Computed values

r²SCAN+rVV10 run on (101)-oriented alpha-cristobalite SiO₂ with 4.9 Q3 Si-OH surface sites per nm², band of the O-H stretch of OH bonded to Si (one mode per cell) at the reacting site after the step Al-O-H* + HfCl4 → Al-O-HfCl3* + HCl (earlier: AlMe3 monomer binds at O-H and loses Me as CH4, then H2O replaces the grafted group's Me with OH, releasing CH4 (twice)), 1.6 nm² cell (remark: not checked against measurements; the product may have lower forms) finished: infrared intensity I⊥ (per cell, field perpendicular to the surface plane) = 10 km/mol